Compound, Space group, Functional, Remark, Formation energy [eV per atom]
tetragonal Tl₂TeCl₂Br₄, I4/m, PET-OMat-S (machine-learned potential), -, -0.86
triclinic PtGe₃S₄Se₂Te₂, P1, r2SCAN+D3(BJ), -, -0.27
triclinic Bi₂ScSbS₆, P1, r2SCAN meta-GGA, -, -0.81
monoclinic Sb₂N₄SeS₃, Cm, rVV10, -, -0.11
monoclinic Ca₂Sr₃BaO₆, C2/m, vdW-DF-cx, doubtful: it includes the strain energy of another functional's geometry, -2.94
rhombohedral Au₃Rb₂CsSb₂, R3̄m, GGA-PBEsol, -, -0.43
rhombohedral InAl₄CuO₈, R3m, GGA-PBEsol, -, -2.38
monoclinic Be₄Li₂NaKSb₄, C2/m, GGA-PBEsol, -, -0.21
orthorhombic LiAuNb, Cmme, rMS-RPBEl, doubtful: it includes the strain energy of another functional's geometry, -0.26
monoclinic InSbF₆, C2/m, SevenNet-0 (machine-learned potential), -, -2.37
orthorhombic Al₃CuRu₂, Cmmm, RPA@r2SCAN, -, -0.61
Sn2Ge4Se2Te3S, Cm, MACE-MPA-0 (machine-learned potential), -, -0.22